Computed values

lanthanum platinum tin oxide La2PtSnO6 (R-3)
functional: SevenNet-0 (machine-learned potential)
single-crystal elastic constant C11: -436.9 GPa
single-crystal elastic constant C12: 774.9 GPa
single-crystal elastic constant C13: 80.89 GPa
single-crystal elastic constant C33: 119.7 GPa
single-crystal elastic constant C44: -823.5 GPa